Simulation summary

[DFT-PBEsol] ZnVNbZr2 (I4mm, No. 107): average volume per atom = 17.7 Å3/atom
[DD-RSH-CAM with spin-orbit coupling] ordered Hf0.25Zr0.75O2 (P1, No. 1): calculated difference between the lowest direct and fundamental band gaps (E_dir − Eg) in DD-RSH-CAM = 0.23 eV
[DFT-HSE06] ordered Ge0.25Si0.75C (P-4m2, No. 115): calculated band-gap energy = 2.24 eV
[r2SCAN+U] MoV2O8 (Pmn2_1, No. 31), without spin polarization: enthalpy of formation = -2.13 eV/atom
[r2SCAN+U, Reuss's bound at 300 K] alpha-MnSe (Fm-3m, No. 225): bulk modulus at room temperature (Reuss average, r2SCAN+U) = 67.1 GPa
[MPB, on r2SCAN with the gap of HSE06] chalcopyrite BeCN2 (I-42d): shortest wavelength with anomalous dispersion in a waveguide = 415 nm
[DFT-HSE06] MgBa2H2O2 (I4/mmm, No. 139): enthalpy of formation = -1.77 eV/atom
[Boltzmann equation in PET-MAD, on a structure that the potential relaxed and DFT didn't] AlBeZnLiS4 (I-4, No. 82), temperature: 300: directionally averaged lattice contribution to the thermal conductivity at room temperature (MLFF + BTE) = 17.58 W/m-K, largest principal value of the lattice thermal conductivity tensor at room temperature (machine learning interatomic potential, phonon BTE) = 18.25 W/m-K, smallest eigenvalue of κ_lat (ML potential, phonon BTE, T = 300 K) = 16.25 W/m-K, anisotropy factor κ_lat(max)/κ_lat(min) at room temperature from the BTE with MLIP force constants = 1.12, isotopically pure mean κL at room temperature (MLIP, BTE) = 18.43 W/m-K, average fractional linewidth Γ/ω at room temperature from the phonon BTE with an ML potential = 0.76 %
[r2SCAN+rVV10] NbAlO3 (P-6m2, No. 187): average volume per atom = 10.1 Å3/atom
[r2SCAN+U] Ti4Cu3Na5O12 (C2/m, No. 12): incompressibility = 115 GPa
[r2SCAN+rVV10] RbSbS2 (C2/c): mass density = 3.57 g/cm3, cohesive energy per atom = 3.30 eV/atom
[DFT-r2SCAN] In2ZnCu2S5 (Cm, No. 8): κL along the highest-κ direction at room temperature (r2SCAN, BTE) = 8.69 W/m-K, isotropic average of the lattice thermal conductivity tensor at room temperature without isotopic disorder (phonon Boltzmann equation, r2SCAN meta-GGA) = 8.21 W/m-K, Γ_4ph/Γ_total of heat-carrying phonons at room temperature (r2SCAN, BTE) = 19.3 %, κ-weighted median phonon MFP (r2SCAN, BTE, 300 K) = 180.8 nm, BTE-calculated LTC along the a axis at room temperature using r2SCAN = 8.00 W/m-K, phonon thermal conductivity along b at room temperature from r²SCAN Boltzmann transport calculations = 8.69 W/m-K
[phonons alone in r2SCAN, at 300 K] RhCaH3 (Pm-3m, No. 221), spin-orbit: if heavy: ρph(300 K) from r2SCAN with any SOC correction = 1.93 μΩ-cm, conduction-electron mean free path at room temperature calculated with r2SCAN plus any correction for spin-orbit interaction = 69.0 nm
[DFT-r2SCAN] Bi3S4Cl (P21/m): enthalpy of formation = -0.55 eV/atom
[r2SCAN+U] GaMoO3 (P63/mmc): calculated band-gap energy = 2.13 eV
[DFT-r2SCAN] PdTbAs (P6_3mc, No. 186): mass density = 9.44 g/cm3, signed distance to the hull of all other phases (positive above) = 11 meV/atom, N(EF) = 0.12 per eV per atom
[DFT-HSE06] B3ON2H (Cm, No. 8): calculated minimum direct band gap = 6.36 eV
[r2SCAN+rVV10] (110) Sn2CaS4 surface (Cmmm, No. 65) (remark: perhaps lowered by a distortion): specific surface energy = 0.26 J/m^2
[DFT-PBEsol] Hf4Si3AsTe4 (P-42m, No. 111): modulus of elasticity in shear = 41 GPa, Young modulus = 97 GPa
[DFT-r2SCAN] NiAs-type BaO: enthalpy of formation = -2.74 eV/atom [expt.: BaO (Fm-3m): formation enthalpy = -548 kJ/mol, or -2.84 eV/atom (298.15 K)]
[r2SCAN+rVV10] InMgCuTe3 (Cm, No. 8): mass density = 5.22 g/cm3, signed distance to the hull of all other phases (positive above) = 27 meV/atom, cohesive energy per atom = 3.22 eV/atom
[DFT-r2SCAN] (010) Sn2HfPb4TeO13 surface (P2_1, No. 4): specific surface energy = 1.08 J/m^2
[DFT-r2SCAN] VTiB2 (Amm2, No. 38): e-ph-limited resistivity at room temperature, minimised over current direction = 8.08 μΩ-cm, resistivity anisotropy ρ_max/ρ_min = 2.72, r2SCAN electron-phonon resistivity at 77 K in the Ziman approximation = 0.51 μΩ-cm, r2SCAN relative temperature coefficient of the electron-phonon resistivity, d(ln ρ)/dT, at room temperature = 0.498 % per K, τ_Drude (300 K, r2SCAN) = 17.3 fs, ħω_p (r²SCAN) = 4.52 eV
[DFT-r2SCAN] ScHf2Ir2PtSb3 (P3m1): mass density = 11.83 g/cm3, signed distance to the hull of all other phases (positive above) = 10 meV/atom, cohesive energy per atom = 6.05 eV/atom
[DFT-PBEsol] NiCu3Ga4Al4 (P-43m), wavelength: 633, thickness: 10: minimum plasma energy over polarizations = 7.91 eV, intermediate-to-maximum principal plasma frequency ratio = 1, reflectivity R(λ = 633 nm) = 40 %, −ε′/ε″ (633 nm) = 0.00, CIELAB L* = 75, a* value = -4
[AMSET without the carriers' screening of phonons (r2SCAN's bands fitted to HSE06's, with spin-orbit coupling)] CaPb3Te4 (Pm-3m), temperature: 600, bands: hse06, carriers: holes, doping: 19: AMSET hole drift mobility at T = 600 K = 96 cm²/Vs, AMSET hole mobility along the second-best axis at 600 K = 96 cm²/Vs, ratio of POP to total scattering rate for holes in the pristine crystal at T = 600 K = 98 %, polar optical phonon scattering rate of holes in the pure crystal at 600 K = 100.1 per ps, hole mobility at p = 10¹⁹ cm⁻³ and 600 K (AMSET) = 77 cm²/Vs, AMSET electrical conductivity at 600 K for a hole concentration of 10¹⁹ cm⁻³ = 124 S/cm
[r2SCAN+U] (100) W3Ni2Cs2O12 surface (P2_13, No. 198): specific surface energy = 0.47 J/m^2
[DFT-r2SCAN] CaTi3N4 (R-3m): modulus of elasticity in shear = 172 GPa, Young modulus = 416 GPa
[DFT-r2SCAN] CuIr5Y3 (P-3m1, No. 164): mass density = 13.60 g/cm3, signed distance to the hull of all other phases (positive above) = -8 meV/atom, cohesive energy per atom = 6.54 eV/atom, N(EF) = 0.59 per eV per atom
[strained cells' levels (r2SCAN, without spin-orbit coupling)] stannite Cu2ZnSiTe4 (I-42m), temperature: 600, bands: hse06, carriers: holes, doping: 19: valence-band deformation potential = 2.2 eV
[perturbation theory (r2SCAN)] ZnCuLaP2 (P3m1, No. 156), temperature: 900, bands: hse06, carriers: electrons, doping: 19: electronic relative permittivity εel provided to AMSET = 16.0
[DFT-r2SCAN] WO2F (P3_121, No. 152): spectral width of the transparent region above the lowest plasmon frequency = 1.60 eV, width of the hyperbolic energy window = 0.00 eV, chroma C* = 49, CIELAB L* = 80, a* value = -5, CIELAB b* = 49